Simulation summary

crystal	space group	method	calculated band gap [eV]
NaHF2	I4/mcm	HSE06	9.22
Li8CuO4(O2)3	P4/mmm	PBE	0.00
CsYMnS3	Cmcm	r²SCAN+rVV10	2.07
ordered YOBr0.5Cl0.5	P4mm	HSE06	6.03
Li2ZnGe2Si2	I-4	HSE06	0.44
BaZrSe3	Pnma	HSE06	1.35
CeCoRuAs2	Cmme	HSE06	0.00
Cs2Co2O5	R32	r²SCAN+U+rVV10	1.72
Ta2Te	P4/nmm	PBE	0.00
Lu3Ag3Sn2Se8	R-3m	HSE06	0.78
Cs2TiTe3	Cmcm	PBE	1.18
KCrF3	C2/m	r²SCAN+U	2.06
NaPbLaO4	Pmc2_1	r2SCAN	1.79
KSbTe2	R-3m	DD-r²SCANH with spin-orbit coupling	1.10
K2AgNbS4	I-4	HSE06	1.84
Rb3CuC4	R-3m	DD-r²SCANH with spin-orbit coupling	5.52